DFT results

DFT-r2SCAN run on La4Sn2O (space group #139) finished: net magnetic moment μ = 0.2 μB per atom
DFT-r2SCAN run on PuRu2SiC (space group Cmcm) finished: net magnetic moment μ = 0.0 μB per atom
r2SCAN+U run on Co5V2O8(OH)4 (space group #12) finished: net magnetic moment μ = 0.1 μB per atom
DFT-r2SCAN run on Co2Ni (space group #141) finished: net magnetic moment μ = 1.5 μB per atom
DFT-r2SCAN run on Sc6AlAs2 (space group #189) finished: net magnetic moment μ = 0.7 μB per atom
r2SCAN+U+rVV10 run on Mn3OCl5 (space group #2) finished: net magnetic moment μ = 0.0 μB per atom
r2SCAN+rVV10 run on UHfSnS6 (space group #163) finished: net magnetic moment μ = 0.0 μB per atom
r2SCAN+U run on CaNi2TeO6 (space group R3) finished: net magnetic moment μ = 0.0 μB per atom
r2SCAN+rVV10 run on KAg2Br4 (space group #15) finished: net magnetic moment μ = 0.0 μB per atom
r2SCAN+U run on Fe21O23 (space group #1) finished: net magnetic moment μ = 0.0 μB per atom
DFT-r2SCAN run on VFe4Ni3 (space group #71) finished: net magnetic moment μ = 1.4 μB per atom
DFT-r2SCAN run on Sc6GaP2 (space group #71) finished: net magnetic moment μ = 0.0 μB per atom
r2SCAN+U run on Sr3LaCo4O12 (space group #6) finished: net magnetic moment μ = 0.0 μB per atom
r2SCAN+rVV10 run on NbS2 (space group #166) finished: net magnetic moment μ = 0.0 μB per atom
r2SCAN+rVV10 run on V3MoSe8 (space group Pm) finished: net magnetic moment μ = 0.2 μB per atom
r2SCAN+U run on CoTi4(PO4)6 (space group R-3) finished: net magnetic moment μ = 0.1 μB per atom